Crystal	Symmetry	Case	Method	Remark	Result
SnSSe	Ima2	Ima2 order with 71% unlike pairs	rVV10	-	mean atomic volume 31 Å³/atom
tetragonal Sc6AlGaO	P42/mmc	-	HSE03+SOC	-	calculated bandgap 0.0 eV
tetragonal VGe2 (vanadium digermanide)	I4/mmm	-	SCAN	-	calculated bandgap 0.0 eV
orthorhombic Sn3PbO8	Immm	on the lattice of Mo3PbO8	HSE06 hybrid DFT	-	calculated lowest direct bandgap 1.888 eV
CuPt-ordered In2AsSb	-	at 6 GPa	r2SCAN+D3(BJ)	-	mean atomic volume 29 Å³/atom
hexagonal TiMo2TaTe8	P-6m2	-	rev-vdW-DF2	-	ΔH_f -0.3 eV per atom
monoclinic Ti2WAl2	C2/m	+2.4% biaxial strain in the (001) plane, other dimensions held	DFT (PBEsol)	-	calculated bandgap 0.0 eV
tetragonal Co3Pt4Cu	P4/mmm	-	r2SCAN meta-GGA	-	single-crystal elastic constant C13 171.3 GPa; single-crystal elastic constant C33 300.2 GPa; single-crystal elastic constant C44 110.2 GPa; maximum site-projected spin moment 2.194 μB; ν (Hill average) 0.325; polycrystalline longitudinal sound velocity 4.676 km s⁻¹
cubic perovskite LaNiO3	-	-	PBEsol+DMFT	-	largest lasting magnetic moment of any d shell in the paramagnetic regime 0.493 μB; largest equal-time local magnetic moment of any d shell 1.323 μB; effective mass enhancement 2.538
cubic SrGeBr6	Fm-3m	-	SCAN	-	ΔH_f -1.1 eV per atom
tetragonal BaAgPS4	I-4	-	HSE06+BSE	-	median energy of optical transitions 6.191 eV
triclinic C6H10ClNPbS2	P-1	-	r2SCAN+D3(BJ)	-	electron effective mass m* 1.82 m_0
cubic GeF4 (germanium tetrafluoride)	I-43m	-	DD-r2SCANH	-	calculated lowest direct bandgap 13.06 eV; median energy of optical transitions 21.54 eV
monoclinic Pd4AuIn	C2/m	+1.6% biaxial strain in the (001) plane, other dimensions held	DFT (PBEsol)	-	density of states within about 0.2 eV of the Fermi energy 0.505 states/eV per atom; E(ε) − E(0) 9.268 meV/atom; average in-plane normal stress (+ tensile, − compressive) 5.747 GPa
tetragonal Ni2SSe	P-4m2	on the lattice of Pt2SSe	LAK	-	degree of spin polarisation around E_F -32.72 %
trigonal Ta3WTi2C6	P-3m1	-	HSE06 hybrid DFT	-	density of states within about 0.4 eV of the Fermi energy 0.257 states/eV per atom; polycrystalline shear modulus in the Voigt-Reuss-Hill approximation 228.4 GPa; Young's modulus (Voigt–Reuss–Hill average) 557.4 GPa; single-crystal elastic constant C11 632.4 GPa; single-crystal elastic constant C12 173.3 GPa; single-crystal elastic constant C13 192.6 GPa
rhombohedral Sr2AuO2I	R-3m	-	vdW-DF	-	ΔH_f -2.2 eV per atom
trigonal Cs2NaVI6	P-3m1	-	MACE-MPA-0 (machine-learned potential)	-	bulk elastic modulus 8 GPa
rhombohedral Sc4Ag2PdAl	R-3m	-	HSEsol+SOC	-	mean atomic volume 19 Å³/atom
In2B2As3Sb	Fmm2	-	r2SCAN meta-GGA	-	longest B–X distance (X = first-shell neighbor) 2.372 Å
tetragonal Ag2Pd2SbAs	P4mm	-	SevenNet-l3i5 (machine-learned potential)	without LO-TO splitting	ω_max(Γ) 173 cm^-1
orthorhombic K2TlPO4	Imm2	-1.5% biaxial strain in the (001) plane	r2SCAN+D3(BJ)	doubtful	electron effective mass m* 1.11 m_0
cubic LaCu5	F-43m	-	DFT (PBEsol)	without LO-TO splitting	ω_max(Γ) 279 cm^-1
tetragonal HfOs4Zn2Ge	P4/mmm	-	MACE-MPA-0 (machine-learned potential)	-	single-crystal elastic constant C44 107.2 GPa; ν (Hill average) 0.323; polycrystalline longitudinal sound velocity 4.842 km s⁻¹; polycrystalline transverse sound velocity 2.475 km s⁻¹; elastic-constant Debye temperature T_D 336.6 K
hexagonal Ta3Ru3GeSi2	P-62m	-	SevenNet-0 (machine-learned potential)	-	bulk elastic modulus 227 GPa
tetragonal Co9ZnGa2	P4/mmm	on the lattice of Cu9ZnGa2	DFT (PBEsol)	-	calculated bandgap 0.0 eV
Mg2GaAl3O8	R3m	+2.4% biaxial strain in the (10-10) plane	DFT (PBEsol)	-	mean atomic volume 10 Å³/atom
monoclinic C2CuN2Se2	C2/m	-	DFT-LDA	-	mean atomic volume 17 Å³/atom
Pd3Si	Pm-3m	-	rev-vdW-DF2	-	single-crystal elastic constant C44 84.50 GPa; ν (Hill average) 0.344; polycrystalline longitudinal sound velocity 5.243 km s⁻¹; polycrystalline transverse sound velocity 2.558 km s⁻¹; elastic-constant Debye temperature T_D 352.6 K
rhombohedral AgScSeS	R3m	-	r2SCAN meta-GGA	-	hole conductivity effective mass (directional harmonic mean) 0.325 m_0
orthorhombic Ag7Ga	Fmmm	-	DFT (PBEsol)	-	density of states within about 0.2 eV of the Fermi energy 0.279 states/eV per atom; polycrystalline shear modulus in the Voigt-Reuss-Hill approximation 24.58 GPa; Young's modulus (Voigt–Reuss–Hill average) 68.90 GPa; ν (Hill average) 0.401; polycrystalline longitudinal sound velocity 3.792 km s⁻¹; polycrystalline transverse sound velocity 1.540 km s⁻¹
hexagonal Nb4Ga3	P6/mmm	-	HSE06 hybrid DFT	-	calculated bandgap 0.0 eV